Zn2Cd2MgSr (space group P-3m1, trigonal)
functional: r²SCAN
mass density: 5.557 g/cm3
avg. NN distance rNN: 2.871 angstrom
length of lattice vector a: 4.624 angstrom
lattice constant c: 7.546 angstrom
⟨dNN⟩ (Cd site, 7-fold coordination): 2.863 angstrom

Ta2Ti2C3 (space group R3m)
functional: r²SCAN
mass density: 9.806 g/cm3
avg. NN distance rNN: 2.142 angstrom
length of lattice vector a: 3.116 angstrom
lattice constant c: 29.82 angstrom
average distance from the Ti site to its first coordination shell: 2.168 angstrom

ScNbO4 (space group I41/a)
functional: r²SCAN
mass density: 5.092 g/cm3
avg. NN distance rNN: 1.932 angstrom
length of lattice vector a: 5.005 angstrom
lattice constant c: 10.51 angstrom
minimum distance from Nb to any other atom: 1.885 angstrom

CoScSi (space group P4/nmm, tetragonal)
functional: GGA-PBEsol
mass density: 4.952 g/cm3
avg. NN distance rNN: 2.444 angstrom
length of lattice vector a: 3.751 angstrom
lattice constant c: 6.290 angstrom
⟨dNN⟩ (Sc site, 9-fold coordination): 2.775 angstrom

In2NaCsO2 (space group Cm, monoclinic)
functional: r²SCAN
mass density: 4.562 g/cm3
avg. NN distance rNN: 2.369 angstrom
length of lattice vector a: 12.28 angstrom
b: 3.456 angstrom
lattice constant c: 7.340 angstrom
angle between the a and c axes of the conventional cell: 102.6 degrees

TiSiP2 (space group Pm, monoclinic)
functional: GGA-PBEsol
mass density: 3.927 g/cm3
avg. NN distance rNN: 2.329 angstrom
length of lattice vector a: 3.484 angstrom
b: 3.503 angstrom
lattice constant c: 5.075 angstrom
angle between the a and c axes of the conventional cell: 109.7 degrees

TlNb8 (space group Fmmm, orthorhombic)
functional: r²SCAN
mass density: 9.451 g/cm3
avg. NN distance rNN: 2.829 angstrom
length of lattice vector a: 4.689 angstrom
b: 9.976 angstrom
lattice constant c: 14.24 angstrom
⟨dNN⟩ (Tl site, 14-fold coordination): 3.084 angstrom

LaCa4Mg (space group P4/mmm)
functional: r²SCAN
mass density: 2.322 g/cm3
avg. NN distance rNN: 3.619 angstrom
length of lattice vector a: 3.808 angstrom
lattice constant c: 15.96 angstrom
⟨dNN⟩ (La site, 12-fold coordination): 3.899 angstrom

SnTiO4 (space group I-4m2, tetragonal)
functional: r²SCAN
mass density: 5.032 g/cm3
avg. NN distance rNN: 1.989 angstrom
Ti–neighbour distance averaged over the 6 closest atoms: 1.984 angstrom
Sn–neighbour distance averaged over the 6 closest atoms: 2.046 angstrom

Sr4O2IBr3 (space group Cm)
functional: r²SCAN
mass density: 4.336 g/cm3
avg. NN distance rNN: 2.701 angstrom
length of lattice vector a: 14.26 angstrom
b: 6.392 angstrom
lattice constant c: 7.257 angstrom
angle between the a and c axes of the conventional cell: 119.9 degrees

AlRuZr6C4 (space group P-6m2, hexagonal)
functional: r²SCAN
mass density: 6.506 g/cm3
avg. NN distance rNN: 2.399 angstrom
length of lattice vector a: 3.313 angstrom
lattice constant c: 19.42 angstrom
average distance from the Zr site to its first coordination shell: 2.324 angstrom

SnCd5S4Te2 (space group P3m1, trigonal)
functional: r²SCAN
mass density: 4.934 g/cm3
avg. NN distance rNN: 2.639 angstrom
length of lattice vector a: 4.352 angstrom
lattice constant c: 21.84 angstrom
⟨dNN⟩ (Sn site, 4-fold coordination): 2.809 angstrom

WTiN2 (space group P-6m2, hexagonal)
functional: r²SCAN
mass density: 9.499 g/cm3
avg. NN distance rNN: 2.035 angstrom
length of lattice vector a: 3.525 angstrom
lattice constant c: 4.220 angstrom
⟨dNN⟩ (Ti site, 5-fold coordination): 2.065 angstrom

GaPdYMg (space group F-43m, cubic)
functional: r²SCAN
mass density: 6.163 g/cm3
avg. NN distance rNN: 2.936 angstrom
length of lattice vector a: 6.781 angstrom
⟨dNN⟩ (Pd site, 8-fold coordination): 2.936 angstrom

SnRh2Fe (space group I4/mmm, tetragonal)
functional: r²SCAN
remark: not the ground state
mass density: 10.55 g/cm3
avg. NN distance rNN: 2.703 angstrom
length of lattice vector a: 4.178 angstrom
lattice constant c: 6.862 angstrom
⟨dNN⟩ (Fe site, 12-fold coordination): 2.787 angstrom
experiment: a = 4.15, c = 6.912 Å (tetragonally distorted Heusler, 293 K)

RuMn2Ti2 (space group R-3m, rhombohedral)
functional: r²SCAN
remark: doubtful
mass density: 6.863 g/cm3
avg. NN distance rNN: 2.579 angstrom
length of lattice vector a: 4.430 angstrom
lattice constant c: 13.10 angstrom
⟨dNN⟩ (Mn site, 14-fold coordination): 2.861 angstrom

InCu3 (space group Pm-3m, cubic)
functional: r²SCAN
mass density: 9.148 g/cm3
avg. NN distance rNN: 2.696 angstrom
length of lattice vector a: 3.813 angstrom
⟨dNN⟩ (Cu site, 12-fold coordination): 2.696 angstrom

Rb3At2IBr3Cl3 (space group Cm)
functional: r²SCAN
mass density: 4.283 g/cm3
avg. NN distance rNN: 2.910 angstrom
b: 6.309 angstrom
lattice constant c: 8.471 angstrom
angle between the a and c axes of the conventional cell: 108.6 degrees
⟨dNN⟩ (Rb site, 14-fold coordination): 3.933 angstrom

Sn2Zn2S3Se (space group R3m, rhombohedral)
functional: GGA-PBEsol
mass density: 4.914 g/cm3
avg. NN distance rNN: 2.487 angstrom
length of lattice vector a: 3.832 angstrom
lattice constant c: 43.32 angstrom
⟨dNN⟩ (Zn site, 6-fold coordination): 2.819 angstrom

TaGeSi (space group P4/mmm, tetragonal)
functional: r²SCAN
mass density: 10.20 g/cm3
avg. NN distance rNN: 2.708 angstrom
length of lattice vector a: 3.325 angstrom
lattice constant c: 8.300 angstrom
⟨dNN⟩ (Ta site, 10-fold coordination): 2.734 angstrom

LiBaGaSb2 (space group I-4m2)
functional: r²SCAN
mass density: 5.407 g/cm3
avg. NN distance rNN: 2.950 angstrom
length of lattice vector a: 4.402 angstrom
lattice constant c: 14.50 angstrom
⟨dNN⟩ (Ga site, 8-fold coordination): 2.941 angstrom

In2CdSe4 (space group I4/m, tetragonal)
functional: HSE
mass density: 5.174 g/cm3
avg. NN distance rNN: 2.635 angstrom
length of lattice vector a: 7.810 angstrom
lattice constant c: 6.924 angstrom
⟨dNN⟩ (Se site, 3-fold coordination): 2.661 angstrom
experiment: In2CdSe4 (P-42m): density 5.54 g/cm³ (direct experimental density, not x-ray)

BaSb2O6 (space group C2/m, monoclinic)
functional: r²SCAN
mass density: 5.451 g/cm3
avg. NN distance rNN: 2.025 angstrom
length of lattice vector a: 10.01 angstrom
b: 4.032 angstrom
lattice constant c: 7.980 angstrom
angle between the a and c axes of the conventional cell: 115.6 degrees

Heusler InPd2Sc (space group Fm-3m, cubic)
functional: r²SCAN
mass density: 8.885 g/cm3
avg. NN distance rNN: 2.828 angstrom
length of lattice vector a: 6.531 angstrom
⟨dNN⟩ (Sc site, 8-fold coordination): 2.828 angstrom